Simulation summary

DFT-PBEsol predicts that Ag7AuGa2Sb (Cm) has an average distance d$_{avg}$ from Au to the 8 nearest atoms of 2.854 angstrom and an average distance d$_{avg}$ from Ag to the 8 nearest atoms of 2.866 angstrom.